DFT results

Within r²SCAN, Fe4Co3Ir (space group P4/mmm) is found to have a mean atomic volume of 12.1 Å³/atom.

Within r2SCAN+rVV10, KAuI2Br (space group I4/mmm) is found to have a mean atomic volume of 36.7 Å³/atom.

Within r²SCAN, Nb14IrPt (space group Cmmm) is found to have a mean atomic volume of 17.5 Å³/atom.

Within r²SCAN, Y2Fe3Si5 (space group Ibam) is found to have a mean atomic volume of 15.0 Å³/atom.

Mg2NiSn2 (space group C2/m) was studied in r²SCAN, where its mean atomic volume equals 20.6 Å³/atom.

KPbMnCl5 (space group C2/c) was studied in r2SCAN+U+rVV10, where its mean atomic volume equals 30.8 Å³/atom.

Within r²SCAN, Na2ScOsO6 (space group C2/m) is found to have a mean atomic volume of 11.6 Å³/atom.

Within r²SCAN, NbNi15Si4 (space group P4/mmm) is found to have a mean atomic volume of 10.7 Å³/atom.